Formula	Space group	Case	Method	Remark	Result
ruthenium metal (Ru)	P63/mmc	P_Ru at the (0001) I2 stacking fault	DFT (r2SCAN)	not checked against measurements	segregation energy (on the site nearest the fault plane, negative if bound) -0.423 eV
Hf in place of one Ti atom 4.0 Å below the Al-terminated Al3Ti(110) surface	-	-	RPBE on rescaled rev-vdW-DF2 geometries	the same calculation in rev-vdW-DF2 missed its lab check on pure metals; run without spin, though it may be magnetic	substitution energy (Hf taken from solid Hf, Ti returned to solid Ti) 0.12 eV
Al5Mo	R-3c	interstitial Cl	DFT (r2SCAN)	not checked against measurements	formation energy relative to that of Cl's most stable site (extreme Al-rich limit, where a native defect costs no energy) 2.52 eV; formation energy relative to that of Cl's most stable site (extreme Mo-rich limit, where a native defect costs no energy) 2.01 eV; formation energy relative to that of Cl's most stable site (chemical potentials midway between their two extremes) 1.74 eV
a-InGaZnO4 (cooling rate 270 K/ps)	-	In atom (with a share of the trapped electrons; neighbours O at 2.15, 2.22 and 2.33 Å; nearest metal Zn at 3.01 Å; 2.03 Å from the defect) at an O vacancy holding one H (charge -1; as H on metal; the missing O was bonded to 2 In and 1 Ga; nearest metals Zn at 1.7 Å, In at 2.0 Å, In at 2.5 Å, Zn at 3.0 Å and Ga at 3.5 Å)	DFT (r2SCAN)	a learned potential made the glass; it may ionize in a larger cell; metals trap two of the electrons, and in HSE06 such forms are almost never as stable as charge +1	gain of s electrons in the atom's sphere (relative to the same atom without the defect) 0.20
gaseous SnH2(NH3)	-	name: amminedihydridotin	B2GP-PLYP-D3(BJ)//ωB97X-D3(BJ)	not checked against measurements	vertical ionization energy 7.74 eV; adiabatic ionization energy 7.28 eV; adiabatic electron affinity (the anion is in loosely held pieces) 0.51 eV; anion vertical detachment energy (the anion is in loosely held pieces) 1.32 eV
heavily Sb-doped Si3Ge (P-4m2) with 6.25% substitution on the Ge sublattice (7.5×10²⁰ cm⁻³)	-	ordered alloy, neutral dopants in a periodic supercell, undoped r2SCAN lattice parameters, without SOC	DFT (r2SCAN)	not checked against measurements	band velocity relative to the undoped band's (corrected for the array's band folding, at the Fermi surface) 1; spectral weight kept by the unfolded band (at the Fermi surface) 99 %; share of the band on Sb (at the Fermi surface) 4.2 %; share of the band on the replaced atom before doping (at the Fermi surface) 1.7 %
[Ti(C2H4NO2)2(OH)2] (solvent: water)	-	octahedral, singlet, ligand bound by 2 amine N and 2 carboxyl O; ligand, in any protonation state: glycinate	ωB97M-V/SMD//B3LYP-D4 with 12 explicit outer waters	-	total intrinsic atomic orbital charge on the outer waters 0.02 e
COH(ads) → CO(ads) + H(ads) on the Ni(111) surface	-	-	optB88-vdW//rev-vdW-DF2	the same calculation in rev-vdW-DF2 missed its lab check	activation barrier from the adsorbed reactant 0.99 eV
3-atom Sn nucleus on a Co(0001) substrate	-	most stable isomer lying flat on the surface	RPBE	-	shortest Sn-Sn distance within the cluster 3.19 Å; shortest distance to a surface Co atom 2.57 Å; net Bader charge on the cluster 0.63 e; net Hirshfeld spin moment on the cluster 0.6 μB; adhesion energy against the free cluster frozen in this shape (positive if bound) 5.98 eV
substitutional aluminum (Al_In) with additional hydrogen near the a-HfO2/a-In3GaZn2O8 heterointerface	-	1.5 angstroms inside the In3GaZn2O8 (amorphous) from interface 1	hybrid DFT (HSE06)	one site in one model; the passivant doesn't stay bonded at the defect; its depth differs with its charge	net spin moment (charge state +1) 0.00 μB
antipolar orthorhombic (Pbca) ZrO2 with Al on 6.25% of the cation sites, Ga on 6.25% of the cation sites and compensating vacancies on 3.12% of the O sites	-	stress-free, one quasi-random Zr28Al2Ga2O62 cell	DFT (PBEsol)	not checked against measurements	shortest edge of the pseudocubic cell 5.023 Å; middle edge of the pseudocubic cell 5.051 Å; longest edge of the pseudocubic cell 5.180 Å
the gas-phase dissociation BCpCl2 → BCl2 + Cp	-	-	B2GP-PLYP-D3(BJ)//ωB97X-D3(BJ)	not checked against measurements	bond dissociation energy at 0 K 3.65 eV